DFT results

formula	theory	Al-F bond length in the transition state (breaking bond) [Å]	absolute value of the transition-state imaginary frequency, frozen slab [1/cm]	Q_ads^TS (Bader, net) [e]	ΔZPE‡ (forward) [eV]
dissociation of adsorbed Al(CH3)F into adsorbed Al(CH3) and F on the Al/Ir-terminated IrAl(110) surface	rev-vdW-DF2	2.50	147	0.34	-0.02
Al(CH3CH(CH2)CH3)F2* → Al(CH3CH(CH2)CH3)F* + F* on the Al-terminated γ-TiAl(110) surface	rev-vdW-DF2	3.30	117	-1.52	-0.03
surface reaction Al(N(CH3)2)F2(ads) → Al(N(CH3)2)F(ads) + F(ads) on NiAl(110) with Al/Ni termination	rev-vdW-DF2	2.59	89	-0.60	-0.03
Al–F bond scission in AlF* to give Al* and F* on Al-terminated Al3Ti(110)	rev-vdW-DF2	2.52	106	-0.68	-0.02